Simulation summary

dissociative attachment process e + BF2Br → Br⁻ + BF2 in the gas phase by B2GP-PLYP-D3(BJ)//ωB97X-D3(BJ) (remark: not checked against measurements) => thermodynamic threshold (T = 0 K) 1.08 eV
dissociative attachment process e + AlOF → O⁻ + AlF in the gas phase by PBE0-D3(BJ)//ωB97X-D3(BJ) (remark: not checked against measurements) => thermodynamic threshold (T = 0 K) 2.59 eV
gas-phase dissociative electron attachment e⁻ + TiCpBr3 → TiBr3⁻ + Cp by ωB97M-V//ωB97X-D3(BJ) (remark: not checked against measurements; far from the other functionals) => thermodynamic threshold (T = 0 K) 0.55 eV
dissociative ionization of gas-phase GaCl3(OH2) by electron impact to give GaCl2(OH2)⁺ + Cl + 2e⁻ by B2GP-PLYP-D3(BJ)//ωB97X-D3(BJ) (remark: not checked against measurements) => thermodynamic threshold (T = 0 K) 11.25 eV